Calculated properties

Q: What does r2SCAN+rVV10 give for Ga4CdAs4S (I-4, #82)?
A: The shear modulus is 37 GPa and the Young's modulus of elasticity is 93 GPa.

Task: estimate the r²SCAN result for MnV2O5 (Cmcm).
Answer: shear modulus 31 GPa and Young's modulus of elasticity 86 GPa

Q: What does r²SCAN give for cubic PbHfO3 (Pm-3m)?
A: The shear modulus is 94 GPa and the Young's modulus of elasticity is 240 GPa.

Task: estimate the r²SCAN result for BaSiO3 (P-1).
Answer: shear modulus 25 GPa and Young's modulus of elasticity 66 GPa

Task: estimate the r²SCAN result for Hf8N5 (P-4m2, #115).
Answer: shear modulus 91 GPa and Young's modulus of elasticity 240 GPa

Task: estimate the r2SCAN+D4 result for zircon-type scandium phosphate (I4_1/amd, #141).
Answer: shear modulus 91 GPa and Young's modulus of elasticity 232 GPa

Q: What does r²SCAN give for Lu2NS (P63/mmc)?
A: The shear modulus is 100 GPa and the Young's modulus of elasticity is 242 GPa.

Task: estimate the r²SCAN result for TiSi2O6 (C2/c, #15).
Answer: shear modulus 72 GPa and Young's modulus of elasticity 178 GPa

Task: estimate the r²SCAN result for PtCaTeO6 (P312, #149).
Answer: shear modulus 56 GPa and Young's modulus of elasticity 144 GPa

Q: What does r2SCAN+rVV10 give for Sn2Pb2Rb (I4/mmm, #139)?
A: The shear modulus is 6 GPa and the Young's modulus of elasticity is 18 GPa.

Q: What does r²SCAN give for ZrSr4N4 (P-1, #2)?
A: The shear modulus is 30 GPa and the Young's modulus of elasticity is 80 GPa.

Task: estimate the r²SCAN result for Sc2Ba3O7 (I4/mmm, #139).
Answer: shear modulus 46 GPa and Young's modulus of elasticity 121 GPa

Q: What does r²SCAN give for CuRhZr (Pnma, #62)?
A: The shear modulus is 39 GPa and the Young's modulus of elasticity is 109 GPa.

Q: What does r²SCAN give for Au5Ca4Ge3 (Cm, #8)?
A: The shear modulus is 34 GPa and the Young's modulus of elasticity is 88 GPa.

Task: estimate the r2SCAN+rVV10 result for Sc3Sb2Te (Immm).
Answer: shear modulus 44 GPa and Young's modulus of elasticity 109 GPa

Task: estimate the r²SCAN result for GaV2C MAX phase.
Answer: shear modulus 132 GPa and Young's modulus of elasticity 321 GPa